Calculated properties

Cd₂Pd₂Sc in C2/m, monoclinic was studied in MACE-MPA-0 (machine-learned potential) (remark: doubtful: the cell is unstable against strain in DFT), where its bulk modulus B0 equals 84 GPa.
CoLa₂MnSi₆ in Amm2, orthorhombic was studied in PBEsol (remark: doubtful: it relaxed to a cell whose proportions differ from the given one's by over 8%), where its bulk modulus B0 equals 121 GPa.
Within PET-MAD-S 1.6 (machine-learned potential), AlGaPoSe₄ in I4̄, tetragonal is found to have a bulk modulus B0 of 22 GPa.
Sb₃Ti₂Zn in P4̄m2, tetragonal was studied in PET-OMAD-S (machine-learned potential), where its bulk modulus B0 equals 97 GPa.
CoInPdSc in F4̄3m, cubic was studied in GAM, where its bulk modulus B0 equals 101 GPa.
Within MACE-MPA-0 (machine-learned potential), Cr₃Rb₃SSe₅ in Cm, monoclinic is found to have a bulk modulus B0 of 45 GPa.
ZnCd2Al3Bi3Se3 in Cm was studied in SevenNet-0 (machine-learned potential), where its bulk modulus B0 equals 39 GPa.
MgCu2GeTe4 in I-42m was studied in PBEsol, where its bulk modulus B0 equals 51 GPa.